First-principles data

## cation–anion codoped Pca2₁ HfO2 (Sc on 3.12% of cation sites, H on 1.56% of anion sites), σ = 0, Hf31ScO63H SQS (one configuration), homogeneous P reversal through Pbcm, O anions traversing the metal planes
HSE06 on r2SCAN+rVV10 geometries results
remark: not checked against measurements
switching barrier Eb: 193.5 meV per formula unit

## amorphous multicomponent oxide with In, Ga and Zn cations in a mole ratio of 1:4:1, Ga atom (bonded to 4 O at 1.83 to 1.88 Å), defect-free, melt-quenched sample 8
r2SCAN with semicore states results
remark: such values missed their lab check; a learned potential made the glass
⁷¹Ga quadrupole coupling C_Q (eQV_zz/h): -18.5 MHz

## 4H-carborundum (P6_3mc, no. 186), phosphorus dopant on a silicon site next to a chlorine dopant on a carbon site, 4H polytype, charge -1, spin 1/2, on the hexagonal site of C and the quasi-cubic site of Si, about C1 symmetry, nucleus: P with 3 C at 1.80 to 1.81 Å and 3 Si at 2.47 to 2.48 Å, part of the defect, 4.19 Å from the atom with the most spin
HSE06 results
remark: rough, as it's sensitive to the k-mesh; the isotropic part lacks core polarization
weakest principal phosphorus-31 hyperfine coupling: 0.01 MHz
³¹P hyperfine parameter Ayy (principal value of intermediate magnitude): -0.38 MHz
³¹P principal hyperfine coupling constant (largest in magnitude): 4.70 MHz

## reconstructed bare monoclinic HfO2(001) with O then replaced by 2 Br at 2.8 per nm², recoil ejection of Br from the surface, outward normal impulse on an outermost bromine atom bound to 1 surface hafnium atom, 1.06 nm² simulation cell at 0 K
r²SCAN results
d(Br–Hf) for the bond to the surface before the kick: 2.51 Å
QTAIM charge of the kicked Br atom prior to the kick: -0.60 e
mean Bader charge on the bonded Hf neighbors before the kick: 2.44 e